According to rev-vdW-DF2, SiH₃Cl* → SiH₃* + Cl* on the Ni-terminated (100) surface of δ-Ni₂Si (b < a < c setting) with 2.9 PF₃/nm² preadsorbed (slab area 1.05 × 10⁻¹⁴ cm² per cell) (remark: this method missed its lab check on clean surfaces' barriers; the layer rearranges into a higher form than its reference, and a lower one may exist; the barrier may be too high, as the path starts above the reactants' lowest state) has an activation energy of the reverse reaction from the separately adsorbed products of 1.06 eV.